First-principles data

Within harmonic transition-state theory on r²SCAN+rVV10//rev-vdW-DF2, *CH2C(CH2)NCHCHN → *CH2C(CH2)N + *CHCHN on the Al-terminated (100) facet of NiAl (remark: the same calculation in rev-vdW-DF2 missed its lab check on barriers) is found to have a log10(k1/s⁻¹), forward step, T = 200 °C of -0.3, a log10(k1/s⁻¹), forward step, T = 300 °C of 2.1, a log10(k1/s⁻¹), forward step, T = 400 °C of 3.9 and a log10 of the reverse rate coefficient in s⁻¹ per surface site at 300 °C, for unit coverages of the reacting species of -13.1.
A pair made of a vacant Y site and N incorporated on the O sublattice (Va_Y–N_O) in cubic yttria (Ia-3) (charge -3, spin 1/2, on the Y site with 6 O at a mean 2.28 Å, about C1 symmetry, nucleus: O with 4 Y at 2.27 to 2.29 Å, 3.15 Å from the atom with the most spin) was studied in PBEsol on HSE06 geometries, where its ¹⁷O hyperfine coupling (Axx + Ayy + Azz)/3 equals -2.02 MHz, its uniaxial hyperfine constant b of the oxygen-17 nucleus (A∥ = a + 2b) equals -1.71 MHz, its ¹⁷O nuclear quadrupole coupling e²Qq/h equals -0.80 MHz and its ∫(ρ↑ − ρ↓) dV over the atom's Voronoi cell equals 0.009 electrons.
An O atom (bonded to 3 Ga; 3.56 Å from the defect) at an O vacancy (charge 0; the missing O was bonded to 3 Ga; nearest metals Ga at 1.3 Å, Ga at 1.4 Å, Ga at 3.0 Å, Ga at 3.2 Å and Ga at 3.5 Å) in Ga-Zn-O in the amorphous phase (Ga:Zn at. ratio 5:1) was studied in HSE06 on r²SCAN geometries (remark: such values missed their lab check; a learned potential made the glass; includes a lasting rearrangement of the glass), where its nuclear quadrupole coupling constant C_Q of ¹⁷O equals 5.18 MHz.
Within PBEsol on r²SCAN+rVV10 geometries, a Pca2_1 Hf0.5Zr0.5O2 (100) slab in vacuum (6 cation layers) (polar axis c, Hf and Zr in alternate planes, with 1 × (3 O replaced by 2 N) on each face per 26 Å² cell) (remark: not checked against measurements) is found to have a difference in vacuum energy level, positively poled face minus negatively poled face of -0.12 eV.
A Ga atom (bonded to 4 O and 1 H; to 4 O without the defect; 1.79 Å from the defect) at interstitial H (charge -1; as H on metal; nearest metals Zn at 1.6 Å, Ga at 1.8 Å, Ga at 2.9 Å, Zn at 3.1 Å and Zn at 3.2 Å) in Ga-Zn-O in the amorphous phase (Ga:Zn at. ratio 2:1) was studied in LAK on r²SCAN geometries (remark: such values missed their lab check; a learned potential made the glass; usually not the lowest form at this charge; the sign means little, as η is near 1), where its ⁷¹Ga QCC (C_Q) equals 11.0 MHz.
the aqueous equilibrium [NbO(OH)3(H2O)2] + C2H4O2 ⇌ [NbO(C2H3O2)(OH)2(H2O)2] + H2O (ligand, in any protonation state: acetate) was studied in LC-ωPBE-D3(BJ)/SMD//B3LYP-D4 with no outer waters (remark: not checked against measurements, and ωB97M-V/SMD's mean absolute error on binding constants is 9.3 log units), where its log K value for the reaction at 25 °C equals 2.5.
Within PBEsol on HSE06 geometries, a pair made of N incorporated on the O sublattice and Ga incorporated on the Zr sublattice (N_O–Ga_Zr) in monoclinic zirconium dioxide (charge +1, spin 1/2, on the O site with 3 Zr at a mean 2.09 Å, about C1 symmetry, nucleus: O with 3 Zr at 2.11 to 2.22 Å, 2.73 Å from the atom with the most spin) (remark: this charge is never the stable one) is found to have a ¹⁷O hyperfine coupling (Axx + Ayy + Azz)/3 of -4.79 MHz, a uniaxial hyperfine constant b of the oxygen-17 nucleus (A∥ = a + 2b) of -4.85 MHz, a ¹⁷O nuclear quadrupole coupling e²Qq/h of -0.24 MHz and a ∫(ρ↑ − ρ↓) dV over the atom's Voronoi cell of 0.029 electrons.
An ordered monolayer of the thiol C18H38S (R-SH → RS* + H*, R = octadecyl, H* on a surface anion) on bare (010) facet of the β polymorph of Ga2O3 (4.37 molecules per nm², 3 per cell) was studied in r²SCAN+rVV10 on rev-vdW-DF2 geometries (remark: not checked against measurements; the uncoated surface has a lower, rebuilt form), where its per-molecule reaction energy ΔEr (from the uncoated surface and gaseous reactant, ΔEr < 0 favorable) equals -3.53 eV.
Within LAK on r²SCAN geometries, Zn2SnO4 (P4122) with Ce on 3.12% of the Zn sites (7.7×10²⁰ cm⁻³) (periodic array of neutral dopants, site beside 4 O, at the undoped r2SCAN lattice, no spin-orbit coupling) (remark: not checked against measurements; the relaxation didn't fully converge) is found to have a Fermi level position above the CBM (pristine host, same electron density, compensating jellium) of 0.947 eV.
A pair made of P incorporated on the N sublattice and As incorporated on the N sublattice (P_N–As_N) in gallium(III) nitride (charge +1, spin 1/2, about C1 symmetry, nucleus: Ga with 3 N at 1.92 Å and 1 As at 2.35 Å, 2.35 Å from the atom with the most spin) was studied in DD-PBE0 on HSE06 geometries (remark: the isotropic part lacks core polarization), where its gallium-69 contact hyperfine constant equals 70.7 MHz and its dipolar hyperfine coupling T(⁶⁹Ga) (A∥ = A_iso + 2T) equals 27.4 MHz.
Within r²SCAN+rVV10, an antiparallel bilayer of Bi2Te3 midway between AbCaB CbAcB and AbCaB AcBaC stacking (sites lettered from the bottom, anions in capitals) (remark: not checked against measurements) is found to have an energy relative to AbCaB CbAcB stacking of 29.53 meV per unit cell and a spacing of the atomic planes bounding the van der Waals gap of 3.265 Å.
a free-standing (001) film of 6 cation layers cut from monoclinic (P21/c) ZrO2 (2×1 cell, bare, doped with 2 Nd for Zr and 1 O vacancy per 54 Å² cell, dopants in the outermost cation layer) was studied in r²SCAN+rVV10 (remark: not checked against measurements; includes a lasting rearrangement of the host), where its average effective coordination number of Nd equals 4.65, its mean Nd bond distance equals 2.330 Å, its average Bader charge on the neodymium atoms equals 2.16 e, its nearest-neighbor Nd–Nd distance equals 4.60 Å, its minimum distance between Nd and the oxygen vacancy equals 2.27 Å and its mean change of the bond vectors well away from the dopants equals 0.05 Å.
Within ωB97M-V//ωB97X-D3(BJ), the gas-phase ligand exchange IrF6 + In(CH3)3 → Ir(CH3)F5 + In(CH3)2F (remark: not checked against measurements; DFT didn't confirm the whole path; strong spin-orbit coupling is left out) is found to have a ΔH≠ at T = 298 K, quartet spin surface, step 2 of 2, relative to separated reactants of -126.5 kJ mol⁻¹.
A Zn atom (bonded to 4 O; 2.94 Å from the defect) at interstitial H (charge +1; as a hydroxyl; nearest metals Zn at 2.4 Å, Zn at 2.4 Å, Zn at 2.5 Å, In at 2.8 Å and Ga at 2.8 Å) in amorphous In-Ga-Zn oxide (In:Ga:Zn = 1:3:6) was studied in r2SCAN meta-GGA (remark: such values missed their lab check; a learned potential made the glass; includes a lasting rearrangement of the glass; the sign means little, as η is near 1), where its QCC C_Q for Zn-67 equals -14.2 MHz and its η (EFG) equals 0.92.
Within HSE06 hybrid DFT, interstitial W (W_i) in luzonite-type Ga0.75Al0.25As (an ordered alloy, with the pure elements as reservoirs) (remark: a lower state may be missing; a hybrid suits this metal reservoir poorly; not checked against measurements) is found to have an energy of defect formation with the Fermi level at the gap centre of 4.72 eV, a lowest-formation-energy charge state at midgap of 1 e, an E_f(q = +3, EF = E_VBM) of 3.40 eV, an E_f(q = +2, EF = E_VBM) of 3.41 eV, an E_f(q = +1, EF = E_VBM) of 3.89 eV and an E_f(q = 0, EF = E_VBM) of 4.84 eV.
one C atom on free-standing graphene with a divacancy rebuilt as three pentagons and three heptagons was studied in rev-vdW-DF2 on r²SCAN+rVV10 geometries (remark: r2SCAN+rVV10 missed the one such barrier measured; bonds of the sheet break open; may not be converged; changing places with one of the sheet's atoms may be far easier; partly strain, at r2SCAN+rVV10's lattice constant), where its TS energy for crossing the sheet (free-atom reference) equals -3.83 eV and its saddle-point energy for passage through the sheet, relative to the pristine-sheet adatom equals -2.49 eV.
Within optB88-vdW//rev-vdW-DF2, SiH(CH3)3* to SiH(CH3)2* + CH3* conversion on an acac-precovered Ru(0001) surface (2.5 acac per nm²) (1.59 nm² cell, acac: acetylacetonate) (remark: the same calculation in rev-vdW-DF2 missed its lab check on clean surfaces' barriers; the saddle has no imaginary mode on a rigid slab; any barrier to entering the layer is left out; DFT didn't follow the whole path; an earlier saddle may be higher) is found to have a transition-state energy referenced to the vapour-phase reactant of 0.25 eV.
Within B2GP-PLYP-D3(BJ)//ωB97X-D3(BJ), gaseous Ni(CO)3(PMe3) (name: tricarbonyl(trimethylphosphine)nickel) (remark: not checked against measurements; spin-contaminated; the ion is at best metastable) is found to have a vertical detachment energy (VDE) of the anion as a loosely bound fragment complex of 1.14 eV.
Within r²SCAN+rVV10, wurtzite Al0.75Sc0.25N with Be on 2.08% of the cation sites and O on 2.08% of the anion sites (stress-free, one quasi-random Al35Sc12BeN47O cell, uniform polarization reversal through the layered hexagonal structure) (remark: not checked against measurements) is found to have a barrier height for polarization switching of 120.1 meV per formula unit, an E_reversed − E_initial (dopants fixed in place) of 5.1 meV per formula unit and a Psp (half the switching charge along c) of 115.8 μC/cm².
Within binary-encounter-Bethe (BEB) theory on Hartree-Fock orbitals with an ωB97M-V threshold, gaseous In(EtCp)Me2 (name: (ethylcyclopentadienyl)dimethylindium) (remark: this method missed its lab check) is found to have a maximum total electron ionization cross section σ_max of 26.4 Å².
Within B3LYP-D4/C-PCM, the first intermediate in the aqueous cleavage of the Si-O bond of Si-OH at a corner of the cage Si4O6, whose other corners bear H (a cluster model of SiO2) by water (3 further explicit waters, in pure water, associative path; at this point: adduct) is found to have a Si(central)–O(leaving) bond length of 1.652 Å.
Nb on Pd's site in amorphous Pd80Si20 (mean over sites) was studied in PBEsol on r²SCAN geometries (remark: not checked against measurements; a learned potential made the glass; some hops differ from the host atom's; sites were chosen for an easy hop of the host's atom), where its dopant–vacancy pair binding energy, adjacent Pd vacancy, positive if attractive equals -0.11 eV.
Within RPBE on r²SCAN geometries, an Re atom occupying an Ta site in amorphous TaC (mean over sites) (remark: not checked against measurements; a learned potential made the glass; the electronic state varies in some hops; sites were chosen for an easy hop of the host's atom) is found to have a vacancy-mediated migration barrier into an adjacent Ta vacancy of 1.40 eV and a difference in vacancy-mediated diffusion activation energy from Ta self-diffusion, taken as barrier difference less vacancy binding energy of 0.22 eV.
Within r²SCAN on HSE06 geometries, Ge incorporated on the P sublattice (Ge_P) in gallium(III) phosphide (charge 0, spin 1/2, about C1 symmetry, nucleus: P with 4 Ga at 2.35 to 2.37 Å, 3.91 Å from the atom with the most spin) (remark: sensitive to the k-mesh) is found to have a ∫(ρ↑ − ρ↓) dV over the atom's Voronoi cell of 0.045 electrons.